We ran r²SCAN on the silver zirconium fluoride AgZrF5 [Immm] and found that its enthalpy of formation is -3.2 eV/atom. We ran r2SCAN+rVV10 on ammonium hexafluorotitanate [P-3m1] and found that its effective mass of holes in the a–b plane is 16 m₀ and its effective hole mass along the crystallographic c axis is 21 m₀. When Cl3 Gd5 O10 Po2 [C2/m] is calculated with r²SCAN, the magnetic moment per atom is 0.0 Bohr magnetons per atom. When the Dy-Pt-Ga compound Dy3Pt2Ga9 [Immm] is calculated with r²SCAN, the ε_1 at 633 nm is 3.8 and the imaginary permittivity ε″ at 633 nm is 24.